Si(100)-(2×1):H with H–Si–Si–H dimers, surface Si atom (bonded to 2 Si, and to 2 F of the adsorbate; level with the adsorbate-free surface's top heavy atom) beside reacted F2 (split into 2 × F (on Si)), coverage = 0.85/nm2 | r²SCAN+rVV10 (remark: other products may be lower) | bond length Si-Si 2.34 Å | shortest bond length Si-F (to the adsorbate) 1.60 Å | longest bond length Si-F (to the adsorbate) 1.61 Å